crystal, space group, theory, bulk modulus [GPa]
V6AsP, Pm-3, r²SCAN, 216
Cu2MgMn3O8, "P4332, cubic", r2SCAN+rVV10, 179